When the (001) Ba2YF7 surface (space group C2/c, monoclinic) is calculated with DFT-r2SCAN, the surface energy is 0.53 J/m².
When the (111) La5Al3Ti3O18 surface (space group C2/m, monoclinic) is calculated with DFT-r2SCAN, the surface energy is 1.38 J/m².
When the (10-11) K2Au surface (space group P63/mmc, hexagonal) is calculated with r2SCAN+rVV10, the surface energy is 0.15 J/m².
When the (100) surface of Cu2Ti3O8 (space group C2/m) is calculated with r2SCAN+U+rVV10, the surface energy is 0.71 J/m².
When the (201) Mn(H2PO4)2 surface (space group C2/c, monoclinic) is calculated with r2SCAN+U+rVV10 (remark: perhaps lowered by a distortion), the surface energy is 0.24 J/m².
We ran r2SCAN+rVV10 on the (10-13) W5N6 surface (space group P63/mcm, hexagonal) and found that its surface energy is 3.17 J/m².
We ran r2SCAN+rVV10 on the (213) surface of Li3InSb2 (space group I-42d) and found that its surface energy is 0.59 J/m².
When the (211) ScMg3 surface (space group Pm-3m, cubic) is calculated with DFT-r2SCAN, the surface energy is 1.06 J/m².
We ran r2SCAN+rVV10 on the (001) BaB2O4 surface (space group P21/c, monoclinic) and found that its surface energy is 0.86 J/m².
When the (201) surface of Ba5Bi2O2 (space group P4/mmm) is calculated with r2SCAN+rVV10 (remark: may be polar), the surface energy is 0.65 J/m².
We ran DFT-r2SCAN on the (221) L12 HfPt3 surface (space group Pm-3m, cubic) and found that its surface energy is 2.25 J/m².
When the (001) Ba10In12OSe9 surface (space group Cm, monoclinic) is calculated with r2SCAN+rVV10, the surface energy is 0.24 J/m².
We ran r2SCAN+rVV10 on the (010) surface of HgCd2Te3 (space group Cc) and found that its surface energy is 0.31 J/m².
We ran DFT-r2SCAN on the (01-11) surface of CuHf2BTe2 (space group P3m1) and found that its surface energy is 0.64 J/m².
We ran r2SCAN+rVV10 on the (011) GdBi17Te17Se18S surface (space group P1, triclinic) and found that its surface energy is 0.42 J/m².
When the (110) surface of Li12Nb4O15(O2) (space group Cm) is calculated with DFT-r2SCAN, the surface energy is 0.89 J/m².
We ran DFT (LDA) on the (0001) Mg2Ta2C3 surface (space group R-3m, rhombohedral) and found that its surface energy is 0.66 J/m².
We ran DFT-r2SCAN on the (11-22) Cu2Al surface (space group P6122, hexagonal) and found that its surface energy is 1.50 J/m².
When the (100) Cd16PdTe16 surface (space group I-43m, cubic) is calculated with DFT-r2SCAN, the surface energy is 0.60 J/m².
We ran DFT-r2SCAN on the (10-10) epsilon-NiIn surface (space group P6/mmm, hexagonal) (treated as non-magnetic) and found that its surface energy is 1.33 J/m².
We ran r2SCAN+rVV10 on the (001) surface of Nb4Sb3Se4S4 (space group P-1) and found that its surface energy is 0.21 J/m².
We ran DFT-r2SCAN on the (001) SrRhGa4 surface (space group Pmma, orthorhombic) and found that its surface energy is 0.80 J/m².
We ran r2SCAN+rVV10 on the (100) ScAlSe3 surface (space group Pnma, orthorhombic) and found that its surface energy is 0.11 J/m².
When the (01-12) surface of Ir3Si2 (space group P-3m1) is calculated with DFT-r2SCAN, the surface energy is 2.28 J/m².